According to HSE06, a neutral Y-on-Sc antisite (site 1 of 3) in ordered YSc1.5Al0.5N3 in Pm (24-atom supercell) has a calculated widest gap in the density of states around EF of 1.096 eV and a calculated ε(lowest unoccupied) − ε(highest occupied) of 1.096 eV. According to GGA-PBEsol, a Pt-on-Ni substitution in NiCo2O4 in I41/amd (1 out of 4) has a ΔE_sub of 2.92 eV. At the GGA-PBEsol level, SrRhBi (010) in P21/m (thickness t = 9.0 Å) shows a γ_surf of 0.93 J/m^2. At the PET-OMat-S (machine-learned potential) level, TaSe3 in P21/m (remark: doubtful: it includes the strain energy of another functional's geometry) shows an enthalpy of formation of -0.63 eV/atom. At the r2SCAN+rVV10 level, the (110) surface of ZrGeO4 in I41/amd (11.9 Å film) shows a γ_surf of 1.49 J/m^2. According to HSE06, Pt5Ag6 in C2/m (remark: doubtful: it includes the strain energy of another functional's geometry) has an enthalpy of formation of -0.03 eV/atom. According to MACE-MPA-0 (machine-learned potential), Nb5Co in Cmmm has an atomic volume of 16.9 Å^3/atom. According to MACE-MPA-0 (machine-learned potential), a neutral Zn-on-Cd antisite (site 2 of 2) in Mg2Cd2Zn3S7 in P1 (28-atom simulation cell, with respect to the elemental phases) has a defect formation energy of -0.28 eV. At the LDA level, a sheet of ZrSnS4 in C2/c (1 layer) shows a cleavage energy Ecl of 0.28 J/m^2. According to LDA, a neutral Zn-on-Te antisite (site 2 of 4) in HgZn5Te6 in R3 (24-atom supercell) has a calculated widest gap in the density of states around EF of 0.335 eV and a calculated ε(lowest unoccupied) − ε(highest occupied) of 0.000 eV. At the r²SCAN level, a Rh-on-Ga substitution (6-fold site) in beta-Ga2O3 in C2/m (1 out of 12) shows a unit-cell edge length a of 12.29 Å, a lattice parameter b of 3.051 Å, a unit cell dimension c of 5.810 Å, an average nearest-neighbor distance at the 6-coordinate dopant site of 2.043 Å and a volume change per atom of 0.818 %. According to r²SCAN, Si2CGe (010) in C2/m (thickness t = 8.8 Å) (remark: doubtful: it includes the strain energy of another functional's geometry) has a γ_surf of 1.06 J/m^2. According to r2SCAN+SOC, WTi3Mo2C6 (100) in C2/m (thickness t = 9.2 Å) (remark: doubtful: it includes the strain energy of another functional's geometry) has a γ_surf of 3.11 J/m^2. According to HSE06, MgSnSi2O6 (001) in C2/c (thickness t = 5.1 Å) has a nearest-neighbor distance averaged over all atoms of 1.684 Å, a vertical distance between the film's topmost and bottommost nuclei of 4.263 Å and a closest atom–atom distance of 1.574 Å. According to r2SCAN+D3(BJ), N substituting for O (4-fold site) in NaBiZr2O6 in R3 (1 in 18) has a net spin magnetic moment per cell of 1 μ_B and a maximum local spin moment of 0.743 μ_B. According to GGA-PBEsol, the (11-20) surface of Ti4SiC2As in P-6m2 (4.6 Å film) has a work function φ of 3.74 eV. According to LDA, Zn3Mo2O9 in P21/m has a calculated widest gap in the density of states around EF of 3.232 eV and a calculated ε(lowest unoccupied) − ε(highest occupied) of 3.232 eV. According to TM, LiN3 (11-20) in R-3m (thickness t = 8.1 Å) (remark: doubtful: it includes the strain energy of another functional's geometry) has a γ_surf of 0.29 J/m^2. At the SOGGA level, a neutral Sc-on-Rh antisite in Sc3RhGa2 in P4/mmm (24-atom simulation cell, with respect to the elemental phases) (remark: doubtful: it includes the strain energy of another functional's geometry) shows a defect formation energy of 2.57 eV. At the vdW-DF-cx level, the (010) surface of CaLaAgTe3 in P21/m (6.5 Å film) shows a conduction band minimum below the vacuum level of 3.77 eV. According to GGA-PBEsol, neutral interstitial S in BaScAuS3 in Cmcm (36-atom supercell) has a largest host-atom relaxation distance of 0.612 Å. According to HSE06, the (010) surface of ZrTaC2 in Pmmn (4.6 Å film) has an electronic density of states near the Fermi level (within about 0.2 eV) of 0.280 states/eV per atom. At the GGA-PBEsol level, BaAgSn (001) in P213 (thickness t = 14.5 Å) shows a work function φ of 3.28 eV. At the HISS level, Ti5Ge2Sb in I4/mcm shows an electronic density of states near the Fermi level (within about 0.4 eV) of 0.646 states/eV per atom. At the PET-OMat-S (machine-learned potential) level, Nb6Mo5Ge (001) in Immm (thickness t = 6.8 Å) shows a γ_surf of 2.72 J/m^2. According to DD-RSH-CAM, a neutral vacant Pb site in ordered PbSe0.5Te0.5 in I41/amd (32-atom supercell) has a net spin magnetic moment per cell of 0.000 μ_B and a maximum local spin moment of 0.178 μ_B. According to LDA, CaHOF (100) in Pmn21 (thickness t = 5.3 Å) (remark: doubtful: it includes the strain energy of another functional's geometry) has a γ_surf of 1.07 J/m^2. At the vdW-DF2 level, a Cr-on-Sn substitution in Sr2SnO4 in P42/ncm (1 out of 4) shows a net spin magnetic moment per cell of 2.001 μ_B and a maximum local spin moment of 1.882 μ_B. At the GGA-PBEsol level, Pt3Cu2 (10-10) in P-3m1 (thickness t = 4.7 Å) shows an electronic density of states near the Fermi level (within about 0.2 eV) of 1.052 states/eV per atom. At the SevenNet-l3i5 (machine-learned potential) level, a neutral Zn-on-Cd antisite (site 1 of 2) in MgCd2Zn3S6 in Cm (36-atom simulation cell, with respect to the elemental phases) shows a defect formation energy of -0.39 eV. At the HSE06 level, PdAu3In3Sn3 (11-20) in P3m1 (thickness t = 8.9 Å) shows a work function φ of 4.33 eV. According to HSE12s+SOC, BaCuGe3 in I4mm has a calculated energy gap of 0.00 eV.